| compound | space group | case | functional | remark | result |
|---|---|---|---|---|---|
| TiCo | R-3m | - | GGA-PBE | - | density 6.725 g/cm³; mean distance to the nearest neighbour 2.487 Å; lattice constant a 4.926 Å; lattice constant c 11.29 Å; mean distance from Ti to its 12 nearest neighbours 2.756 Å; mean distance from Co to its 12 nearest neighbours 2.619 Å |
| trigonal Ag3Li3Cl5Br | P3m1 | neutral point defect Ag_i, 36-atom cell, from the pure elements | PBE+D3 | doubtful: it includes the strain energy of another functional's geometry | defect formation energy 2.45 eV |
| tetragonal Ru5Ta3B2 | P4/mbm | point defect Hf_Ta (8-fold site), 1 in 12 | r2SCAN meta-GGA | - | substitution energy -0.32 eV |
| Sb4Se5S | Pmn21 | - | PBE0@PBE | - | computed band gap 1.87 eV |